Q: What does rev-vdW-DF2 give for Mn_Pt point defect in suspended monolayer 1T-PtSe2 (remark: a lower bound, as the guest's own compounds aren't counted; not checked against measurements)?
A: The E_f(q = 0), Pt-rich, μ_Mn = μ(α-Mn) is -0.02 eV and the E_f(q = 0), Se-rich, μ_Mn = μ(α-Mn) is -0.90 eV.

Task: estimate the rev-vdW-DF2 result for Nb adsorbed on free-standing single-layer 2H-WS2 (remark: the same atoms are lower as another defect; not checked against measurements).
Answer: zero-charge defect formation energy, bcc niobium metal reservoir 4.90 eV

Q: What does rev-vdW-DF2 give for a single hydrogen atom adsorbed on a suspended BiOCl monolayer (remark: the same atoms are lower as another defect; not checked against measurements)?
A: The neutral-state formation energy with gaseous H2 as the reference phase is 2.31 eV.

Q: What does r²SCAN+rVV10 give for As on Se's site in free-standing monolayer 1T-HfSe2 (remark: depends on the cell's size; a lower bound, as the guest's own compounds aren't counted; not checked against measurements)?
A: The formation energy of the neutral defect (Hf-rich, As from solid As) is 0.18 eV and the formation energy of the neutral defect (Se-rich, As from solid As) is 2.38 eV.

Q: What does rev-vdW-DF2 give for substitutional defect Ti_Se in an unsupported InSe sheet one monolayer thick (remark: the same atoms are lower as another defect; not checked against measurements)?
A: The ΔH_f of the neutral defect vs. hcp Ti and solid Se is 3.78 eV.